{"compound": "As1 S9 Sb2 Tl9", "space_group": "P3m1", "method": "PBE", "calculated E_gap [eV]": 1.5}
{"compound": "Al3 As1 N1 Sb1", "space_group": "P3m1", "method": "PET-OMat-S (machine-learned potential)", "remark": "doubtful: the cell is unstable against strain in DFT", "C11 [GPa]": 64.02, "C12 [GPa]": 69.80, "C13 [GPa]": 48.44, "C33 [GPa]": 160.9, "C44 [GPa]": 26.61}